Simulation summary

Formula & Space group & Case & Theory & Maximum atom-resolved spin moment [Bohr magnetons] \\
\hline
SrCuF$_{4}$ & I4/mcm & neutral strontium vacancy (V$_{\mathrm{Sr}}$), supercell of 24 atoms & r²SCAN & 0.522 \\